amorphous InGaZnO_x (In/Ga/Zn molar ratio 3/2/1), O atom (bonded to 1 In, 1 Ga and 2 Zn at 1.86 to 2.44 Å), defect-free quenched configuration #7; LAK on r2SCAN geometries (remark: such values missed their lab check; a learned potential made the glass); ¹⁷O quadrupole coupling C_Q (eQV_zz/h) -1.56 MHz
Be atom inserted into amorphous Zr₄₁Si₁₁N₄₈, relaxation started from the biggest holes in the network, averaged over sites; r²SCAN (remark: a learned potential made the glass); atomic magnetic moment of Be at the saddle of the minimum-barrier hop 0 Bohr magnetons; minimum Be–neighbour separation at the saddle point of the most facile hop 1.65 Å
diamond cubic Si in Fd-3m, S on Si's site, charge +1, spin 1/2, about Td symmetry, nucleus: Si with 4 Si at 2.36 Å, 6.59 Å from the atom with the most spin, mean of 12 alike; DD-PBE0 on HSE06 geometries; atomic spin population (Voronoi partitioning) 0.001 electrons
zircon-type hafnium silicate, N-for-O substitution adjacent to a N-for-O substitution, charge -1, spin 1/2, about C1 symmetry, nucleus: Hf with 2 N at 2.03 to 2.24 Å and 6 O at 2.15 to 2.36 Å, 2.24 Å from the atom with the most spin; PBEsol on HSE06 geometries (remark: this charge is never the stable one); atomic spin population (Voronoi partitioning) -0.014 electrons
bare monoclinic HfO2(001), ordered monolayer of the carboxylic acid C13H10O2 (R-COOH → RCOO* + H*, R = biphenyl-4-yl, H* on a surface anion), 2.53 molecules per nm², 2 per cell; rev-vdW-DF2 (remark: this kind of calculation missed its lab check; such tilts were far too large; includes a rearrangement of the surface); average tail tilt angle from the surface normal 47 deg
dissociation of adsorbed MoF₆ into adsorbed MoF₅ and F on CH₃-precovered Mo(110) (3.6 CH₃ per nm²), in-plane cell area 1.12 nm²; rev-vdW-DF2 (remark: this method missed its lab check on clean surfaces' barriers; the saddle is mainly another motion than the bond's breaking; the clean surface's value is doubtful; further bonds break past the saddle); transition-state energy relative to that on the clean surface, both referenced to the gas phase -0.22 eV
CH₂OH on the mixed aluminum/ruthenium-terminated RuAl (110) surface; rev-vdW-DF2 (remark: this method missed its lab check); E_f [CH₄(g)/H₂O(g)/H₂(g) reference] 0.89 eV
wurtzite GaN in P63mc, Al on Ga's site next to Ca on Ga's site, charge +1, spin 1, about C1 symmetry, nucleus: Ga with 4 N at 1.92 to 1.96 Å, 1.96 Å from the atom with the most spin, mean of 2 alike; r2SCAN on HSE06 geometries (remark: the isotropic part lacks core polarization; in a test radical the isotropic part was over 25% off the all-electron value); ⁶⁹Ga isotropic hyperfine coupling -45.7 MHz; ⁶⁹Ga anisotropic hyperfine parameter b (A∥ = a + 2b) 1.27 MHz
the reaction SiH2Cl2* → SiH2Cl* + Cl* on Si-terminated TaSi2(10-12) precovered with 15.7 F per nm², 1.53 nm² cell; RPBE//rev-vdW-DF2 (remark: the surface itself rearranges; the layer rearranges into a lower form than its reference; it may split as it lands; the layer has a lower arrangement that the search missed; counts from the reactant's rearranged layer; the top may be too high, as its layer is in a higher form than the reactant's; the search may have missed a lower arrangement of the layer; may include a further rebuilding of the surface; the reactant is unbound in this method, so this means little); ETS − EIS, with the adsorbed reactant as initial state 3.76 eV
O_i near the a-HfO₂/a-InGa₃Zn₂O₈ interface, 6.3 Å into the amorphous InGa3Zn2O8 from interface 1, bonded to 1 Ga + 1 O at charge +1, bonded to 1 Ga + 1 In + 2 Zn at charge -2; HSE06 (remark: one site in one model; this method missed its lab check; includes rebonding); optical (vertical) transition level ε_opt(+1→0) with respect to the valence band maximum of amorphous InGa₃Zn₂O₈ 3.40 eV; lattice relaxation energy following the vertical +1 → 0 transition 2.12 eV; mass-weighted structural difference between the equilibrium geometries in charge states +1 and 0 11.8 amu^½ Å
MoF₆ on fluorinated cubic bixbyite In₂O₃(111) with F_br at 3.4 nm⁻², coverage 0.56 per nm², reacted: split into MoOF5 (with O from the surface, on In) and F (on In), 1 Mo-F bond opened; ωB97M-V//r2SCAN+rVV10 (remark: not checked against measurements; other products may be lower); adsorption energy of the reacted state relative to the gas-phase molecule (negative if exothermic) -2.89 eV
bare germanium (001) surface with a 2×1 reconstruction, band of the wag of PH2 bonded to Ge (one mode per cell) at the reacting site after the step PH3(g) → PH2* + H* (at the two atoms of one dimer (bare Ge and bare Ge)), in-plane cell area of 2.6 nm²; PBEsol (remark: the product may have lower forms); harmonic frequency ω 603 cm⁻¹
wurtzite CdSe in P63mc, Re on Cd's site; r2SCAN+rVV10 with HSE06 band edges (remark: such peaks were too low in GaN); peak emission energy Eem for electron capture at charge +2 (if radiative) 0.69 eV
aqueous complexation of [Hf(OH)₂(H₂O)₆]²⁺ by C₆H₆O₂ yielding [Hf(C₆H₄O₂)(H₂O)₆]²⁺ + 2 H₂O, ligand, in any protonation state: catecholate; r2SCAN-D4/SMD//B3LYP-D4 with no outer waters (remark: not checked against measurements, and ωB97M-V/SMD's mean absolute error on binding constants is 9.3 log units); log10 equilibrium constant (25 °C) 4.8
the transition state of the gas-phase protolysis Al(CH3CH(CH3)O)(CH3)(OH) + H2O → Al(CH3CH(CH3)O)(OH)2 + CH4, singlet path; ωB97X-D3(BJ); breaking aluminum–carbon bond distance 2.11 Å; MBO of the breaking Al–C bond 0.69; breaking hydrogen–oxygen bond distance 1.19 Å; MBO of the breaking H–O bond 0.49; Al-O distance (forming bond) 1.86 Å; forming-bond Al-O Mayer BO 0.69
amorphous In-Ga-O with In:Ga = 1:1, O atom (of a hydroxyl; neighbours Ga at 2.03 Å (which has 5 O), Ga at 2.10 Å (5 O), In at 2.31 Å (6 O); H at 0.971 Å; 0.97 Å from the defect) at interstitial H (charge +1; as a hydroxyl; nearest metals Ga at 2.5 Å, In at 2.6 Å, Ga at 2.6 Å, Ga at 2.7 Å and In at 2.8 Å); r²SCAN (remark: not checked against measurements; a learned potential made the glass; includes a lasting rearrangement of the glass; without the cell's charged background, about 0.2 eV higher per unit of positive charge; with the core hole its sign may differ); O 1s BE shift (initial state only) vs. mean O BE of the defect-free film 0.74 eV; initial-state ΔBE(O 1s) vs. the same atom without the defect 0.99 eV
Si(OH)₃-OH + OH⁻ in water (Si-O bond cleavage), extra explicit waters: 2, etchant: 1 M, mechanism: associative; LC-ωPBE-D3(BJ)/SMD//B3LYP-D4 (remark: this method missed its lab check); Gibbs free energy of association of the separated reactants into the reactant complex at 25 °C -12.4 kJ/mol; Gibbs free energy of the first transition state (Si-O bond formation) relative to the separated reactants at 25 °C 33.5 kJ/mol; ΔG(INT) vs. separated reactants (adduct, 25 °C) 7.1 kJ/mol; relative free energy of TS2 at 25 °C (Si-O cleavage, separated reactants taken as zero) 34.4 kJ/mol; ΔGPC relative to isolated reactants (T = 25 °C) -18.4 kJ/mol
surface reaction Al(CH₃)₂BrCl* + ZrBr₃* → Zr(CH₃)Br₃* + Al(CH₃)BrCl* on Al-terminated D0_23-ZrAl₃(110); r2SCAN+rVV10//rev-vdW-DF2 (remark: this method puts whole depositions too far uphill); energy change of the surface reaction, each species adsorbed on its own -1.04 eV
a single Nb adatom on monolayer MoTe2; PBEsol (remark: the same calculation in r2SCAN+rVV10 missed its lab check on barriers; a closer site of lower spin may have been missed; the adatom is metastable, as it's lower once it enters or rearranges the surface); lowest hopping diffusion barrier 0.650 eV
tetragonal rutile tin dioxide, In-for-Sn substitution adjacent to a Nb-for-Sn substitution, charge +1, spin 1/2, about Cs symmetry, nucleus: Sn with 6 O at 2.06 to 2.08 Å, 3.7 Å from the atom with the most spin; r2SCAN on HSE06 geometries (remark: the isotropic part lacks core polarization); isotropic ¹¹⁹Sn hyperfine coupling constant A_iso 24.6 MHz; anisotropic part (A∥ − a)/2 of the ¹¹⁹Sn hyperfine interaction -0.39 MHz
(101)-oriented alpha-cristobalite SiO₂ with 4.9 Q3 Si-OH surface sites per nm², band of the Hf-O stretch of OH bonded to Hf (mixed with the motion of the slab's own bonds; the highest in wavenumber of 3 such; one mode per cell) at the reacting site before the step Hf-O-H* + TiCl4 → Hf-O-TiCl3* + HCl (earlier: HfCl4 binds at O-H and loses Cl as HCl, then H2O replaces the grafted group's Cl with OH, releasing HCl (three times)), in-plane cell area of 1.6 nm²; r2SCAN+rVV10 (remark: such values missed their lab check in r2SCAN+rVV10; less sure, as it couples to atoms that were held); harmonic frequency ω 702 cm⁻¹; harmonic freq. (deuterated, H → D) 679 cm⁻¹
AlN (aluminum nitride), Be-for-Al substitution adjacent to a Zn-for-Al substitution, charge -1, spin 1/2, about Cs symmetry, nucleus: Zn with 4 N at 1.96 to 2.24 Å, part of the defect, 2.24 Å from the atom with the most spin; PBEsol on HSE06 geometries; CQ(⁶⁷Zn) 46.2 MHz; atomic spin population (Voronoi partitioning) 0.061 electrons
Li adatom defect on a suspended 1T-HfS₂ monolayer; dielectric-dependent range-separated hybrid r2SCAN (remark: a shallow level, mostly set by the cell's size; depends on the cell's size; such values missed their lab check); (0/+) donor level above the valence band 2.39 eV; (0/+) donor level below the conduction band 0.67 eV; ε(+1/0) − E_vac -5.11 eV
a 3-atom Re cluster on β-Si3N4(10-10) with 4.5 NH2 and 4.5 NH per nm², unreacted with the surface; r2SCAN+rVV10 (remark: this method missed its lab check; may include a change of the surface itself; rests on an intact structure that is metastable against reacting with the surface; the flat form isn't level); energy of the non-flat (heaped or upright) geometry referenced to the flat-lying geometry 0.02 eV